DFT results

When a substitutional tin impurity at the carbon site (Sn_C) in 4H-silicon carbide (4H phase, C h site, +1 charge state with 1 unpaired electron, 1×10²⁰ defects per cm³, without scattering by free carriers, at 300 K in the relaxation time approximation) is calculated with PBEsol (partly with r²SCAN force constants) + T-matrix and Boltzmann transport (remark: the same calculation in r2SCAN missed its lab check on dopants that give free carriers; the defect's scattering is probably a little low; leaves out scattering by the defect's spin or reorientation; rough, as its electronic state depends on the k-points; sensitive to a small gap between the defect's levels), the 50% accumulation frequency of the lattice thermal conductivity is 2.5 THz and the phonon MFP at 50% thermal conductivity accumulation is 560 nm. We ran PBEsol (partly with r²SCAN force constants) + T-matrix and Boltzmann transport on a substitutional silicon impurity at the zinc site (Si_Zn) in indium gallium zinc oxide (R3m) (ordered host, 1×10²⁰ defects per cm³ in charge state +2, at 300 K, within the RTA, excluding free-carrier scattering) (remark: the same calculation in r2SCAN missed its lab check on dopants that give free carriers; the defect's scattering is probably a little low; the real, disordered material conducts heat much less well) and found that its 50% accumulation frequency of the lattice thermal conductivity is 1.3 THz and its phonon MFP at 50% thermal conductivity accumulation is 250 nm. When Sb on Al's site in wurtzite AlN (P63mc) (charge -2, no free-carrier scattering, 1e20 defects/cm³, 300 K, relaxation-time approximation) is calculated with PBEsol (partly with r²SCAN force constants) + T-matrix and Boltzmann transport (remark: the same calculation in r2SCAN missed its lab check on dopants that give free carriers; the defect's scattering is probably a little low; from a small supercell, whose images affect the defect strongly), the 50% accumulation frequency of the lattice thermal conductivity is 6.2 THz and the phonon MFP at 50% thermal conductivity accumulation is 33 nm. We ran r²SCAN + T-matrix and Boltzmann transport on a substitutional boron impurity at the indium site (B_In) in c-indium sesquioxide (C2-symmetric In site, neutral, B relaxed off the site, like an interstitial beside a vacancy, 1e20 defects/cm³, 300 K, relaxation-time approximation) (remark: this method missed its lab check) and found that its 50% accumulation frequency of the lattice thermal conductivity is 1.2 THz and its phonon MFP at 50% thermal conductivity accumulation is 170 nm. When Cu on C's site in C (Fd-3m) (neutral, 3 unpaired electrons, 1e20 defects/cm³, 300 K, relaxation-time approximation) is calculated with PBEsol (partly with r²SCAN force constants) + T-matrix and Boltzmann transport (remark: the same calculation in r2SCAN missed its lab check; leaves out scattering by the defect's spin or reorientation; from a small supercell, whose images affect the defect strongly), the 50% accumulation frequency of the lattice thermal conductivity is 10 THz and the phonon MFP at 50% thermal conductivity accumulation is 220 nm. We ran r²SCAN + T-matrix and Boltzmann transport on Fe on In's site in zinc-blende InP (F-43m) (neutral, 5 unpaired electrons, 1e20 defects/cm³, 300 K, relaxation-time approximation) (remark: this method missed its lab check; leaves out scattering by the defect's spin or reorientation) and found that its 50% accumulation frequency of the lattice thermal conductivity is 1.3 THz and its phonon MFP at 50% thermal conductivity accumulation is 540 nm. When a substitutional tin impurity at the magnesium site (Sn_Mg) in magnesia (uncharged defects at 1E20/cm3, 300 K, relaxation-time approx.) is calculated with PBEsol (partly with r²SCAN force constants) + T-matrix and Boltzmann transport (remark: the same calculation in r2SCAN missed its lab check), the 50% accumulation frequency of the lattice thermal conductivity is 6.4 THz and the phonon MFP at 50% thermal conductivity accumulation is 21 nm. We ran HSE06 (partly with r²SCAN force constants) + T-matrix and Boltzmann transport on a substitutional indium impurity at the gallium site (In_Ga) in α-gallia (uncharged defects at 1E20/cm3, 300 K, relaxation-time approx.) (remark: the same calculation in r2SCAN missed its lab check) and found that its 50% accumulation frequency of the lattice thermal conductivity is 2.5 THz and its phonon MFP at 50% thermal conductivity accumulation is 56 nm. We ran r²SCAN + T-matrix and Boltzmann transport on carbon in an interstitial position (C_i) in α-aluminium oxide (BTE-RTA, T = 300 K, q = +4, n_def = 1e20 cm⁻³, carrier-phonon scattering not included) (remark: this method missed its lab check on dopants that give free carriers; the defect's scattering is probably a little low) and found that its 50% accumulation frequency of the lattice thermal conductivity is 3.9 THz and its phonon MFP at 50% thermal conductivity accumulation is 80 nm. We ran r²SCAN + T-matrix and Boltzmann transport on B on Be's site in wurtzite BeO (P63mc) (charge -1, B relaxed off the site, no free-carrier scattering, 1e20 defects/cm³, 300 K, relaxation-time approximation) (remark: this method missed its lab check on dopants that give free carriers; the defect's scattering is probably a little low) and found that its 50% accumulation frequency of the lattice thermal conductivity is 9.0 THz and its phonon MFP at 50% thermal conductivity accumulation is 31 nm. We ran r²SCAN + T-matrix and Boltzmann transport on a substitutional carbon impurity at the gallium site (C_Ga) in gallium(III) arsenide (BTE-RTA, T = 300 K, q = -1, n_def = 1e20 cm⁻³, carrier-phonon scattering not included) (remark: this method missed its lab check on dopants that give free carriers; the defect's scattering is probably a little low) and found that its 50% accumulation frequency of the lattice thermal conductivity is 1.4 THz and its phonon MFP at 50% thermal conductivity accumulation is 120 nm.